Simulation summary

Calculations on the reaction SiH2CH3* + H* → SiH2* + CH4(g) (elimination from an adsorbed fragment; the group's CH3 leaves with the other site's H) at the two atoms of one dimer (Si-SiH2CH3 and Si-H) on otherwise H-saturated Si(001)(2×1) (2.36 nm² cell) with HSE06-D3(BJ)//r2SCAN+rVV10 (remark: not checked against measurements; may be too high, as the path was followed without spin; the path's product lies well above the lowest) yield a reverse activation energy from the adsorbed products of 0.65 eV.
With RPBE, we obtain for a single W adatom on Ru(0001) with Ta in a quarter of its top layer (remark: not checked against measurements; the added element's arrangement is assumed) a hopping barrier along the easiest diffusion direction of 1.583 eV.
Calculations on a free-standing (111) film of 5 cation layers cut from polar orthorhombic (Pca21) HfO2 (polar axis c, with 4 HF taken up on each face per 45 Å² cell) with r2SCAN+rVV10 (remark: not checked against measurements; includes the effect of the field from its faces' net charge) yield a surface excess stress per side of the slab, parallel to the 7.11 Å cell axis (negative if compressive) of -1.41 N/m, an excess in-plane normal force per unit width per face perpendicular to the 7.11 Å cell edge (positive in tension) of 0.13 N/m and an absolute excess shear stress per surface along the 7.11 Å lattice vector of 0.21 N/m.
Calculations on one CO2 molecule in amorphous SiOCN with 11 at.% H (Si40O40N18C10H14 model) (at one cell's bottleneck, in a ring of 11 Si, 1 C, 3 N and 7 O atoms, centred 2.17 Å from the nearest atom of the undisturbed glass, closest contact C to H 2.32 Å, at the transition state) with r2SCAN+rVV10 (remark: the glass is a bond-switching model; for the intact gas, which may also react with the glass) yield a 7th highest harmonic frequency of the guest (host atoms fixed) of 140 cm^-1 and a 8th highest harmonic frequency of the guest (host atoms fixed) of 120 cm^-1.
Calculations on (dimethylamino)trimethylsilane adsorbed on H-passivated 4H-SiC(0001) with one H atom per top-layer Si (0.98 nm² cell) with ωB97M-V//r2SCAN+rVV10 (remark: not checked against measurements; on the hexagonally stacked one of this polytype's two terraces) yield a molecular E_ads, negative for exothermic adsorption of -0.52 eV.
With PBEsol, we obtain for randomly placed N vacancies in Ta2N (space group P-3m1) (6.1 per 100 lattice sites, or 18% of the N sites) (remark: a cell changed shape, which a film might not allow) an atomic RMSD from ideal lattice sites of 0.11 angstrom and a largest principal strain against the perfect crystal at equal volume (in any cell, uncertain by up to 2 points) of 4.2 %.
With CCSD(T)//PBE0-D3(BJ), we obtain for the gas-phase reaction Ir(Me-amd)(CO)2 + H2 → IrH(CO)2 + HMe-amd (Me-amd: N,N'-dimethylacetamidinato) (remark: not checked against measurements) a reaction enthalpy at 298 K of 179.3 kJ mol⁻¹.
Calculations on Ta (space group No. 229) (in uniaxial strain normal to (111), lateral lattice held) with r2SCAN yield a longitudinal stiffness coefficient in the linear elastic regime of 301 GPa.
With rev-vdW-DF2//r2SCAN+rVV10, we obtain for the reaction O-H* + MoCl5 → O-MoCl4* + HCl at a full inhibitor layer of acetic acid (bound by AcOH + OH* → C2H3O2* + H2O; 0.7 per nm²) on methylated amorphous SiO2 with 2.8 Si-CH3/nm² and 1.4 OH/nm² (model of SiOCH) (1.45 nm² cell) (remark: not checked against measurements; one patch of a glass that a learned potential made; the slab may have a lower form) a saddle-point energy relative to the isolated reactants of 1.63 eV, an activation barrier from the adsorbed state of 2.07 eV, a change in transition-state energy due to the inhibitor (inhibited − uninhibited, most favorable site on each) of 1.69 eV, a reaction energy to the adsorbed products, relative to the separated reactants of -0.11 eV and a reaction energy including product desorption, relative to the separated reactants of 0.20 eV.
With r2SCAN-D4//ωB97X-D3(BJ), we obtain for the gas-phase dissociative ionization e⁻ + SnMe2Br → SnMeBr + CH3⁺ + 2 e⁻ (remark: not checked against measurements) a thermochemical threshold Eth(0 K) of 11.47 eV.
With B3LYP-D4/C-PCM with no outer waters, we obtain for the [Sn(C5H7O2)(H2O)2]⁺ cation in water (distorted seesaw, singlet, ligand bound by 2 carbonyl O; ligand, in any protonation state: acetylacetonate) a highest vibrational wavenumber in the harmonic approximation of 3818 cm^-1.
With r2SCAN, we obtain for a nearest-neighbor O_i–W_In pair in cubic In2O3 (charge +3, on the In site with 6 O at 2.13 to 2.23 Å) (remark: such values missed their lab check) an O 1s binding energy shift relative to defect-free bulk in the initial-state approximation (single atom 2.9 Å from the defect centre) of 1.89 eV, an O 1s binding energy shift relative to defect-free bulk in the initial-state approximation (single atom 3.5 Å from the defect centre) of 1.03 eV, an initial-state O 1s core-level shift (CLS) in binding energy vs. pristine bulk, mean over 2 atoms 3.6 Å from the defect centre of 0.88 eV and an O 1s binding energy shift relative to defect-free bulk in the initial-state approximation (single atom 4.0 Å from the defect centre) of 1.11 eV.
With a collision-limit estimate on ωB97M(2)//PBE0-D3(BJ), we obtain for the gas-phase reaction AuCl(N2) → AuCl + N2 (remark: not checked against measurements) a log10 of the upper limit to the high-pressure-limit rate constant (s⁻¹) at 200 °C of 5.2, a log10 of the upper limit to the high-pressure-limit rate constant (s⁻¹) at 300 °C of 7.3 and a log10 of the upper limit to the high-pressure-limit rate constant (s⁻¹) at 400 °C of 8.8.
With rev-vdW-DF2, we obtain for the transition state for O diffusion into Rh(111) (the most weakly bound atom of an adsorbed layer of 5.3 O atoms/nm² (3 per cell), with the others left on the surface, between its most stable site up to 2.15 Å deep and that 2.15 to 4.3 Å deep) a vertical offset of O above the highest atoms of the clean substrate of -1.88 angstrom, a distance from the oxygen atom to its nearest rhodium neighbor of 1.84 angstrom, a nearest-neighbor O–O distance between this atom and the rest of the layer of 3.15 angstrom and an O Bader charge of -0.81 e.
Calculations on HfOs (space group No. 221) (r2SCAN structure) with PBEsol + Boltzmann transport with a constant mean free path (remark: the same calculation in r2SCAN missed its lab check) yield an apparent carrier density 1/(e·abs(⟨RH⟩)) at 295 K of 1.37 ×10²² cm⁻³ and a Hall mobility per nm of mean free path at 295 K of 1.94 cm2/V·s.
Calculations on an O vacancy holding one H (charge 0; with one electron trapped on metals) in amorphous mixed oxide of indium, gallium and zinc in the atomic proportions 1:3:6 with r2SCAN (remark: not checked against measurements; a learned potential made the glass; such forms are almost never the stable ones; some sites may ionize in a larger cell) yield an rms width of the whole ESR spectrum from In, Ga and H hyperfine splittings (mean of 14 sites) of 55.0 mT, a lowest root-mean-square width of the overall ESR hyperfine envelope from In, Ga and H nuclei among 14 sites of 3.5 mT, a second-moment width √M2 of the whole EPR spectrum from In, Ga and H hyperfine couplings (highest of 14 sites) of 104.7 mT and a site-to-site scatter (1σ, 14 sites) in the standard deviation of the entire EPR pattern arising from In, Ga and H hyperfine interactions of 36.8 mT.